DFT results

* NaMnH3 (space group Pm-3m, cubic), biaxially strained by +1.5% in the (111) plane: LDA (VWN) (remark: not the ground state) largest atomic spin magnetic moment 3.698 μB
* CsCoSi3O8 (space group C2, monoclinic): r²SCAN largest atomic spin magnetic moment 3.040 μB
* MnCdCl4, sheet: LDA+U largest atomic spin magnetic moment 4.603 μB
* C2/c clinoferrosilite (iron(II) metasilicate), ferromagnetic: revTPSS largest atomic spin magnetic moment 3.562 μB
* MnNiTi2O6 (space group R3, rhombohedral): mBJ largest atomic spin magnetic moment 4.500 μB
* PbNi3Ti4O12 (space group Im-3, cubic): PBE+U largest atomic spin magnetic moment 1.780 μB
* Ca2V3O8 (space group C2/m): r²SCAN largest atomic spin magnetic moment 1.030 μB
* VS2 (vanadium(IV) sulfide) (space group Pa-3, cubic): revPBE largest atomic spin magnetic moment 1.595 μB
* O3-sodium chromium oxide (space group R-3m, rhombohedral): PBE+U (remark: not the ground state) largest atomic spin magnetic moment 2.900 μB
* YCr3Fe9 (space group Imm2, orthorhombic): PBE largest atomic spin magnetic moment 2.170 μB
* Sr2LaRuO6 (space group R-3, rhombohedral): PBEsol largest atomic spin magnetic moment 1.984 μB
* NiGa2S4 (nickel thiogallate) (space group C2/m, monoclinic): rev-vdW-DF2 largest atomic spin magnetic moment 1.053 μB
* NaFeAlF6 (space group Imma, orthorhombic): r²SCAN largest atomic spin magnetic moment 3.720 μB
* BaV2O5 (space group C2, monoclinic): PBE+U largest atomic spin magnetic moment 1.010 μB
* FeGa2Te4 (space group P-42m): HSE06 largest atomic spin magnetic moment 3.482 μB
* Al2Mo (space group Fm-3m, cubic): PBEsol (remark: doubtful) largest atomic spin magnetic moment 0.577 μB
* LiScNiF6 (space group P321, trigonal): r²SCAN largest atomic spin magnetic moment 1.780 μB
* Li4MnTe3O12 (space group P2): PBE+U largest atomic spin magnetic moment 3.150 μB
* MnSe (manganese monoselenide) (space group R-3m, rhombohedral): HSEsol largest atomic spin magnetic moment 4.387 μB
* Rb2FeNiF6 (space group R3m, rhombohedral): r²SCAN largest atomic spin magnetic moment 3.670 μB
* Rb3NiF5 (space group P4/mbm, tetragonal): r²SCAN largest atomic spin magnetic moment 1.720 μB
* Cs4EuMg3F12 (space group R-3m, rhombohedral): PBE+U largest atomic spin magnetic moment 6.740 μB
* Sr3VP3 (space group Cmce, orthorhombic): PBE largest atomic spin magnetic moment 0.770 μB
* PdFe (space group Pm-3m, cubic): PBEsol (remark: not the ground state) largest atomic spin magnetic moment 3.038 μB [lab value: PdFe (CuAu (L1_0) type, ordered, P4/mmm): ordered moment 2.9 μB (for Fe, extrapolated to 0 K, neutron diffraction and magnetization)]